DFT results

reaction AlH* → Al* + H* on Al/Cu-terminated η2-CuAl(001) (axes b < c < a) / harmonic transition-state theory on rev-vdW-DF2 (remark: this method missed its lab check on barriers) / log10 of the forward rate constant in s⁻¹ (200 °C): 6.7 / log10 of the forward rate constant in s⁻¹ (300 °C): 7.8 / log10 of the forward rate constant in s⁻¹ (400 °C): 8.6 / log10 of the backward rate constant in s⁻¹ (300 °C, per site at unit coverages): 9.2